Computed values

Formula, Space group, Case, Method, B_0 [GPa], measured
ScPt6Ag, P4/mmm, -, DFT (r2SCAN), 218, -
Z phase (NbCrN), -, -, hybrid DFT (HSE06), 318, -
Ru4 Ta3 Zn1, R-3m, on the lattice of V3Ru4Zn, DFT-PBEsol, 452, -
Au1 Cu1 Sn1 Te3, P2₁/m, -, PET-OMAD-S (machine-learned potential), 47, -
hexagonal-diamond Ge, P63/mmc, -, DFT-PBEsol, 66, "Ge (diamond, Fd-3m): bulk modulus 75 GPa (300 K)"
Co4 Nb5 W1, P4/mmm, -, DFT-PBEsol, 228, -
Co2Pd3Ni4, C2/m, -, PET-OMat-S (machine-learned potential), 178, -
Mg1 Ni2, Fd-3m, -, DFT-PBEsol, 141, -